Calculated properties

[harmonic transition-state theory on optB88-vdW//rev-vdW-DF2] SiClF2_ad → SiClF_ad + F_ad on TiSi2(021) (C49 phase, Si termination, axes b > c > a) (remark: the same calculation in rev-vdW-DF2 missed its lab check on barriers): log10 of the forward rate constant in s⁻¹ at 200 °C = 5.4, log10 of the forward rate constant in s⁻¹ at 300 °C = 6.7, log10 of the forward rate constant in s⁻¹ at 400 °C = 7.5, log₁₀(k_−1/s⁻¹), reverse step, per site with θ = 1 for each reacting adsorbate, T = 300 °C = 7.6
[harmonic transition-state theory on RPBE//rev-vdW-DF2] elementary step Al(CH3)2* + Ti(CH3)Cl3* → Al(CH3)2Cl* + Ti(CH3)Cl2* on the Al-terminated (110) surface of γ-TiAl (remark: may include the slab's own magnetism; only an estimate, as no saddle converged): lg(kf/s⁻¹) at 200 °C, site-normalised, unit coverages = 7.3, lg(kf/s⁻¹) at 300 °C, site-normalised, unit coverages = 8.1, lg(kf/s⁻¹) at 400 °C, site-normalised, unit coverages = 8.7, log₁₀(k_−1/s⁻¹), reverse step, per site with θ = 1 for each reacting adsorbate, T = 300 °C = 8.4
[harmonic transition-state theory on optB88-vdW//rev-vdW-DF2] CHC(a) → CH(a) + C(a) on a tetragonal WSi2(112) slab terminated by Si (remark: the same calculation in rev-vdW-DF2 missed its lab check on barriers; a much lower path may exist): log10 of the forward rate constant in s⁻¹ at 200 °C = -7.2, log10 of the forward rate constant in s⁻¹ at 300 °C = -3.6, log10 of the forward rate constant in s⁻¹ at 400 °C = -1.0
[harmonic transition-state theory on RPBE//rev-vdW-DF2] splitting of surface-bound SiHOC(CH3)(CHC(CH3)(O)) into acac* and SiH* on the Ni/Si-terminated (111) facet of NiSi, acac: acetylacetonate: log10 of the forward rate constant in s⁻¹ at 200 °C = 7.7, log10 of the forward rate constant in s⁻¹ at 300 °C = 8.6, log10 of the forward rate constant in s⁻¹ at 400 °C = 9.2, log₁₀(k_−1/s⁻¹), reverse step, per site with θ = 1 for each reacting adsorbate, T = 300 °C = 2.6